Formula & Symmetry & Functional & V/N [Å^3/atom] \\
\hline
hexagonal Mo2GeSi & No. 187 & r2SCAN meta-GGA & 15 \\